compound  case  theory  remark  relative energy referenced to the average of the two adjacent charge states (if positive, not stable at any Fermi level) [eV]
amorphous InGaZnO4  O vacancy holding one H (charge 0; as H on metal; the missing O was bonded to 1 Ga and 2 Zn; nearest metals Zn at 1.9 Å, Ga at 1.9 Å, Zn at 2.2 Å, Ga at 2.8 Å and Zn at 2.9 Å)  HSE06  not checked against measurements; a learned potential made the glass; the structure isn't a minimum in HSE06  1.48
amorphous Ga2O3  O vacancy (charge +1; the missing O was bonded to 3 Ga; nearest metals Ga at 1.7 Å, Ga at 2.1 Å, Ga at 2.4 Å, Ga at 2.6 Å and Ga at 3.3 Å)  HSE06  not checked against measurements; a learned potential made the glass  0.37
a-In–Ga–Zn–O with cation ratio In:Ga:Zn = 1:3:6  O vacancy (charge +1; the missing O was bonded to 1 Ga and 3 Zn; nearest metals Ga at 1.7 Å, Zn at 2.1 Å, Zn at 2.4 Å, Zn at 2.7 Å and Zn at 3.3 Å)  HSE06  not checked against measurements; a learned potential made the glass  0.53
amorphous In-Ga-Zn oxide (In:Ga:Zn = 1:1:2)  O vacancy holding two H (charge +1; as two H on metals; the missing O was bonded to 1 In and 3 Zn; nearest metals Zn at 1.8 Å, Zn at 2.1 Å, In at 2.1 Å, Zn at 2.6 Å and Zn at 3.5 Å)  HSE06  not checked against measurements; a learned potential made the glass  2.30